Computed values

## amorphous Ga2O3, O atom (bonded to 3 Ga; 3.90 Å from the defect) at interstitial H (charge -1; as H on metal; nearest metals Ga at 1.5 Å, Ga at 2.5 Å, Ga at 2.8 Å, Ga at 3.0 Å and Ga at 3.2 Å)
r2SCAN results
remark: such values missed their lab check; a learned potential made the glass; usually not the lowest form at this charge; includes a lasting rearrangement of the glass
quadrupole coupling C_Q of ¹⁷O: 5.47 MHz
field-gradient asymmetry η: 0.48

## the reaction SiH3CH3* → CH3* + SiH3* on Si-terminated hexagonal MoSi2(10-11)
harmonic transition-state theory on RPBE//rev-vdW-DF2 results
remark: the reactant is unbound in this method, so this means little
log10 of the forward rate constant in s⁻¹ (200 °C): -8.8
log10 of the forward rate constant in s⁻¹ (300 °C): -5.3
log10 of the forward rate constant in s⁻¹ (400 °C): -2.9